BrClN2Th2 (P21/m, #11), +1.5% biaxial strain parallel to (001) / PBEsol / volume per atom 20 Å³ per atom
Mo3NbS8 (P-6m2, #187) / r²SCAN (remark: doubtful) / density of states within about 0.4 eV of the Fermi energy 0.180 states/eV per atom
rutile TiO2 (P42/mnm), -0.75% biaxial strain in the (100) plane / HSE06 / theoretical direct band gap 3.366 eV [lab value: unstrained TiO2 (rutile, P42/mnm): smallest direct gap 3.2 eV]
C2NbTa (P4/mmm, #123) / PBE / c13 129.4 GPa / c33 683.5 GPa / c44 172.4 GPa
Cs2F6Pd (Fm-3m, #225), at the lattice parameters of Rb2PdF6 / LDA / theoretical direct band gap 2.272 eV
BCr3Ge (I4/mcm, #140) / PBE / magnetization M 0.0 μB/atom
half-Heusler AuScSn / HSE06 / theoretical direct band gap 1.825 eV
B5C2CrPr3 (Cmcm, #63) / PBE / volume per atom 13 Å³ per atom